DFT results

At the LDA level, K2PdBr4 (potassium tetrabromopalladate) (space group P4/mmm, #123) (+3% uniaxial strain along [001]) shows an E_strained − E_unstrained of 1.833 meV/atom and a uniaxial stress (tension positive) of 0.632 GPa. According to PBEsol, LaPd (space group Cmcm, #63) has an electronic density of states near the Fermi level (within about 0.2 eV) of 0.752 states/eV per atom, an average Fermi velocity of 4.963 10⁵ m/s, a shear modulus (VRH average) of 19.60 GPa, a modulus of elasticity (Hill average) of 54.11 GPa, an isotropic Poisson ratio (VRH) of 0.380 and a longitudinal wave speed c_L in a polycrystal of 3.492 km s⁻¹.